Computed values

* (011̄2)-oriented Sr₃MgPtO₆ surface (space group #167), terminated by O over Sr, from the bulk band edges: r²SCAN electron affinity χ 1.56 eV
* (100)-oriented n = 3 Ruddlesden-Popper Ca₄Ti₃O₁₀ surface, terminated by 3 O over 2 O, from the bulk band edges: r²SCAN electron affinity χ 3.56 eV
* CaCl2 (space group P42/mnm), (101) surface, ending in Cl over Ca, from the bulk band edges: r²SCAN+rVV10 electron affinity χ 1.89 eV
* (001)-oriented Ag₂Al₂TeSe₃ surface (space group #5), terminated by Ag over Te, from the bulk band edges: HSE electron affinity χ 3.72 eV
* (001)-oriented SrNi₂(PO₄)₂·2H₂O surface (space group #12), terminated by half a plane of Ni over OH, from the bulk band edges: HSE electron affinity χ 2.16 eV
* NaHoGeO4 (space group Pnma), (101) surface, ending in half a plane of Na over 3 O, from the bulk band edges: HSE (remark: 4f levels left out) electron affinity χ 0.80 eV
* (100)-oriented NiC₆N₂H₄Br₂ surface (space group #26), terminated by half a plane of Br over NiC₆N₂H₄, from the bulk band edges: r²SCAN+rVV10 electron affinity χ 4.63 eV
* (011̄2)-oriented Ti₂Ru₃As₂ surface (space group #160), terminated by As over As and 2 Ru, from the bulk band edges: HSE electron affinity χ 4.24 eV
* (210)-oriented Mg₃CdSe₄ surface (space group #215), terminated by half a plane of Mg over 2 Se, from the bulk band edges: r²SCAN+rVV10 electron affinity χ 3.86 eV
* (001)-oriented CuIn₂PSe₂ surface (space group #119), terminated by half a plane of Cu over Se, from the bulk band edges: HSE electron affinity χ 4.62 eV
* (100)-oriented CoAl₄B₂O₁₀ surface (space group #14), terminated by half a plane of Co over O, from the bulk band edges: HSE electron affinity χ 1.32 eV
* CuScOSe (space group P4/nmm), (102) surface, ending in CuO over Se, from the bulk band edges: HSE electron affinity χ 2.98 eV